Simulation summary

GaSbTa2O8 (P2, #3) by LDA (remark: doubtful: it includes the strain energy of another functional's geometry) -> energy relative to the composition-weighted average of SbTaO4 and GaTaO4 in their Pnc2 forms 27.89 meV per atom